Simulation summary

SiBrN(CH3)2 adsorbed on Si-terminated ZrSi2(021) (axes c < a < b) by rev-vdW-DF2 -> nearest-neighbour distance from adsorbate Si to surface Si 2.39 Å, d(Si_ads–Zr_surf), shortest 3.30 Å, C–N bond length in the adsorbate 1.46 Å, N–Si bond length in the adsorbate 1.72 Å, Si–Br bond length in the adsorbate 2.33 Å
SiBr2/t-MoSi2(112) (Si-terminated) by rev-vdW-DF2 -> nearest-neighbour distance from adsorbate Si to surface Si 2.28 Å, d(Si_ads–Mo_surf), shortest 2.54 Å, longest intra-adsorbate Br-Si bond length 2.27 Å
SiH3SiH adsorbate on a Si/Ti-terminated (131) slab of C54-type TiSi2 (bulk axes a < b < c) by rev-vdW-DF2 (remark: an adsorbate has partly split) -> nearest-neighbour distance from adsorbate Si to surface Si 2.41 Å, d(Si_ads–Ti_surf), shortest 2.51 Å, d(H_ads–Ti_surf), shortest 1.92 Å, longest intra-adsorbate Si-H bond length 1.65 Å, d(Si–Si) in the adsorbate 2.78 Å
further Si atom added to Mo(110) with an existing Si coverage of 14.3 atoms nm⁻², supercell area of 1.12 nm² by rev-vdW-DF2 (remark: the surface itself rearranges; the layer rearranges into a higher form than its reference, and a lower one may exist) -> nearest-neighbour distance from adsorbate Si to surface Si 2.44 Å, d(Si_ads–Mo_surf), shortest 2.64 Å
Si2 on the Si-terminated (10-12) surface of NbSi2 by rev-vdW-DF2 -> nearest-neighbour distance from adsorbate Si to surface Si 2.33 Å, d(Si_ads–Nb_surf), shortest 2.53 Å, d(Si–Si) in the adsorbate 2.32 Å
SiH adsorbed on Si-terminated TaSi2(10-12) by rev-vdW-DF2 -> nearest-neighbour distance from adsorbate Si to surface Si 2.43 Å, d(Si_ads–Ta_surf), shortest 2.68 Å, Si–H bond length in the adsorbate 1.50 Å
SiH2(NMe2)2 adsorbed on bare Si(100), with buckled dimers (p(2×2)), coverage 0.85 per nm², intact by r2SCAN+rVV10 (remark: partly dissociated, with a bond stretched by over 18%) -> nearest adsorbate Si–surface Si bond distance 2.38 Å, length of the shortest adsorbate-to-surface N-Si bond 1.87 Å, maximum adsorption-induced Si–N bond length change 0.432 Å, maximum adsorption-induced C–N bond length change 0.032 Å
SiH3SiH2SiH2 on the Si-terminated (111) surface of NiSi2 by rev-vdW-DF2 (remark: some starts fell apart, so it may be short-lived) -> nearest-neighbour distance from adsorbate Si to surface Si 2.35 Å, Si–H bond length in the adsorbate 1.50 Å, longest Si–Si bond in the adsorbed species 2.36 Å
SiClCH3 adsorbed on Si-terminated HfSi(210) (axes b < c < a) by rev-vdW-DF2 (remark: some starts fell apart, so it may be short-lived) -> nearest-neighbour distance from adsorbate Si to surface Si 2.44 Å, d(Si_ads–Hf_surf), shortest 2.60 Å, d(Cl_ads–Hf_surf), shortest 2.57 Å, C–H bond length in the adsorbate 1.10 Å, C–Si bond length in the adsorbate 1.89 Å, Si–Cl bond length in the adsorbate 2.35 Å
SiH2I on the silicon-terminated PtSi(011) surface, Miller index referred to axes b < a < c by rev-vdW-DF2 -> nearest-neighbour distance from adsorbate Si to surface Si 2.34 Å, Si–H bond length in the adsorbate 1.49 Å, Si–I bond length in the adsorbate 2.51 Å
SiClF/t-WSi2(112) (Si-terminated) by rev-vdW-DF2 -> nearest-neighbour distance from adsorbate Si to surface Si 2.28 Å, d(Si_ads–W_surf), shortest 2.52 Å, F–Si bond length in the adsorbate 1.62 Å, Si–Cl bond length in the adsorbate 2.08 Å
SiH3SiH2SiH2 adsorbed on Ni/Si-terminated NiSi(010) (axes b < a < c) by rev-vdW-DF2 -> nearest-neighbour distance from adsorbate Si to surface Si 2.39 Å, d(Si_ads–Ni_surf), shortest 2.34 Å, d(H_ads–Ni_surf), shortest 1.58 Å, longest intra-adsorbate Si-H bond length 1.71 Å, d(Si–Si) in the adsorbate 2.36 Å
SiCl adsorbed on Si-terminated CoSi2(111) by rev-vdW-DF2 -> nearest-neighbour distance from adsorbate Si to surface Si 2.47 Å, d(Si_ads–Co_surf), shortest 2.50 Å, Si–Cl bond length in the adsorbate 2.08 Å
SiH3SiH2SiH2 on the Si-terminated (110) surface of Mo3Si by rev-vdW-DF2 (remark: an adsorbate has partly split) -> nearest-neighbour distance from adsorbate Si to surface Si 2.32 Å, d(Si_ads–Mo_surf), shortest 2.51 Å, d(H_ads–Mo_surf), shortest 1.82 Å, longest intra-adsorbate Si-H bond length 1.71 Å, longest Si–Si bond in the adsorbed species 2.67 Å